DFT results

r2SCAN+rVV10//rev-vdW-DF2 run on Ru(0001) slab with adsorbed cyclo[C(C(C)(CH2))CH(O)CHC(C)CHCH] (remark: the same calculation in rev-vdW-DF2 missed its lab check) finished: formation energy (gas-phase references: CH4, H2O, H2) = 10.83 eV
optB88-vdW//rev-vdW-DF2 run on O-precovered Mo(110) (10.7 O per nm²) with adsorbed SiH3, slab area 1.12 × 10⁻¹⁴ cm² per cell (remark: the same calculation in rev-vdW-DF2 missed its lab check on clean surfaces; the layer rearranges into a higher form than its reference, and a lower one may exist; an adsorbed state may be short-lived; the layer has a lower arrangement that the search missed) finished: formation energy relative to SiH4(g) and H2(g) = -0.99 eV, ΔΔE_ads vs. clean surface (positive = weaker binding) = 0.96 eV